| crystal | space group | theory | calculated VBM–CBM gap [eV] |
|---|---|---|---|
| monoclinic Mo2ZrO8 | C2/c, no. 15 | r2SCAN meta-GGA | 3.3 |